DFT results

Crystal	Functional	Remark	Shortest distance to an Te atom at the most stable adsorption site [Å]	zad − z_top(clean) at the lowest-energy site [Å]	Bader charge in the most favourable adsorption site [e]	Absolute Hirshfeld spin moment of the adatom at its most stable site [Bohr magnetons]
a single Re adatom on monolayer MoTe2	r2SCAN+rVV10	the adatom is metastable, as it's lower once it enters or rearranges the surface	2.51	1.09	0.02	2.03